## Ag2MgSnS4 (space group P-42m)
r2SCAN results
modulus of rigidity (G): 15 GPa
tensile modulus: 42 GPa

## Ti3Ta (space group Imm2, no. 44)
r2SCAN results
modulus of rigidity (G): 39 GPa
tensile modulus: 107 GPa

## ZnAlPS (space group R3m, no. 160)
PBEsol results
modulus of rigidity (G): 40 GPa
tensile modulus: 104 GPa

## ordered FeGa0.2Al0.8 (space group P4/mmm, no. 123)
r2SCAN results
modulus of rigidity (G): 80 GPa
tensile modulus: 203 GPa

## Ag2HgSnSeS3 (space group Cm, no. 8)
r2SCAN+rVV10 results
modulus of rigidity (G): 12 GPa
tensile modulus: 34 GPa

## Fe2Al (space group P-3m1, no. 164)
r2SCAN results
modulus of rigidity (G): 83 GPa
tensile modulus: 211 GPa

## Li3YIn4 (space group Im-3m, no. 229)
r2SCAN+rVV10 results
modulus of rigidity (G): 29 GPa
tensile modulus: 72 GPa

## orthorhombic SrBi4Ti4O15
r2SCAN+rVV10 results
modulus of rigidity (G): 61 GPa
tensile modulus: 152 GPa

## ZrWTc2 (space group Fm-3m, no. 225)
r2SCAN results
modulus of rigidity (G): 119 GPa
tensile modulus: 309 GPa

## V5GaC2 (space group Immm)
r2SCAN results
modulus of rigidity (G): 114 GPa
tensile modulus: 294 GPa

## Ta2BC (space group Cmcm)
PBEsol results
modulus of rigidity (G): 183 GPa
tensile modulus: 457 GPa

## Co3Pd8 (space group C2/m, no. 12)
r2SCAN results
modulus of rigidity (G): 61 GPa
tensile modulus: 164 GPa

## LaAg2Al3 (space group P6/mmm)
r2SCAN results
modulus of rigidity (G): 52 GPa
tensile modulus: 131 GPa

## Na2AlRhO4 (space group C2/m)
r2SCAN results
modulus of rigidity (G): 93 GPa
tensile modulus: 229 GPa

## Ca2AlGe3 (space group Pnma)
r2SCAN results
modulus of rigidity (G): 36 GPa
tensile modulus: 89 GPa

## InSbSe (space group Pm)
r2SCAN results
modulus of rigidity (G): 9 GPa
tensile modulus: 22 GPa